r²SCAN on HSE06 geometries run on Ga1 N1, defect pair of F replacing N and a missing Ga atom, charge 0, spin 1/2, about C1 symmetry, nucleus: Ga with 4 N at 1.92 to 1.96 Å, 1.92 Å from the atom with the most spin (remark: the isotropic part lacks core polarization; in a test radical the isotropic part was over 25% off the all-electron value) finished: gallium-69 contact hyperfine constant = -98.7 MHz, anisotropic part (A∥ − a_iso)/2 of the ⁶⁹Ga hyperfine interaction = 1.14 MHz